DFT results

| crystal | symmetry | system | method | remark | result | experiment |
|---|---|---|---|---|---|---|
| Ta2CS | R-3m | (11-20) surface, 11.3 Å film | r2SCAN | - | surface energy σ 2.14 J/m^2 | - |
| MgSnP2 (110) surface | I-42d, #122 | t_film = 6.3 Å | revTPSS | doubtful: it includes the strain energy of another functional's geometry | surface energy σ 0.73 J/m^2 | - |
| TiSe | - | (100) film, about 10 Å thick | vdW-DF2 | - | density of states within about 0.2 eV of the Fermi energy 0.798 states/eV per atom | - |
| CoPt2Ni | P2/m, #10 | neutral V_Pt (site 1 of 2), 32-atom supercell | PBEsol | - | mean outward displacement of first-shell atoms from the defect site -0.054 Å; largest displacement magnitude among host-lattice atoms 0.067 Å | - |
| O3-NaTiO2 | - | neutral Ti_Na, 28-atom supercell | PBE | - | density of states within about 0.4 eV of the Fermi energy 0.409 states/eV per atom; spin polarisation in the vicinity of the Fermi level 27.96 %; maximum local spin moment 0.491 μB | - |
| ZrSeTe | P3m1, #156 | two-dimensional structure, 3-layer stack | BLYP | - | density of states within about 0.2 eV of the Fermi energy 0.240 states/eV per atom | - |
| HfO2 | Pbca | - | SevenNet-l3i5+D3(BJ) (machine-learned potential) | - | formation energy per atom -3.62 eV/atom | HfO2 (phase not stated): formation enthalpy -1140 kJ/mol (293 K) |
| Ta3Cu | Pm-3m | (111) surface, 9.3 Å film | PBEsol | - | surface energy σ 2.53 J/m^2 | - |
| ScAl5N6 | Cm | C substituting for N (site 5 of 6), 1 in 18 | RPBE | doubtful: it includes the strain energy of another functional's geometry | substitution energy E_sub 4.26 eV | - |
| molybdenite (molybdenum(IV) sulfide) | P63/mmc, #194 | Re_Mo, substituted fraction x = 1/8 | PBE0 | - | calculated largest Eg near the Fermi energy 0.660 eV; calculated highest occupied to lowest unoccupied eigenvalue gap 0.000 eV; total spin moment ms of the cell 1 μB; maximum local spin moment 0.345 μB | - |
| Ta2Nb3TiC6 | Pm, #6 | Cl_C (next to 1 Nb, 4 Ta and 1 Ti), 16.7% Cl substitution | r2SCAN+rVV10 | - | density of states within about 0.4 eV of the Fermi energy 0.408 states/eV per atom | - |
| hafnium orthosilicate (HfSiO4) | Cmmm, #65 | - | PBE0@PBE | - | calculated lowest direct bandgap 4.436 eV | - |